First-principles data

orthorhombic AlNaCs₂P₂ [Ibam], (010)-oriented surface by HSE06, as a correction to r²SCAN+rVV10 => ionisation energy calculated with HSE06 1.67 eV, E_vac − E_CBM (HSE06, most stable face) -0.59 eV